DFT results

Formula	Space group	System	Method	Result
diindium triselenide	Cc	substitutional Sn impurity at the In site, Wyckoff site 4a, x = 0.03, y = 0.26, z = 0.5	r2SCAN+rVV10 with HSE06 band edges	no. of unpaired e⁻ (charge +1) 0.00; no. of unpaired e⁻ (charge 0) 1; no. of unpaired e⁻ (charge -1) 0.00
Sr₆SeS₅	C2/m	substitutional Li impurity at the Sr site, 8j site at (0.25, 0.33, 0.75)	r2SCAN+rVV10 with HSE06 band edges	no. of unpaired e⁻ (charge +3) 0.00; no. of unpaired e⁻ (charge 0) 1; no. of unpaired e⁻ (charge -1) 0.00
MgCd₄S₅	R3m	S self-interstitial	r2SCAN+rVV10 with HSE06 band edges	no. of unpaired e⁻ (charge +1) 1; no. of unpaired e⁻ (charge 0) 0.00
InAl3Sb4	P-43m	Sb on Al's site	r2SCAN+rVV10 with HSE06 band edges	no. of unpaired e⁻ (charge +2) 0.00; no. of unpaired e⁻ (charge +1) 1; no. of unpaired e⁻ (charge 0) 0.00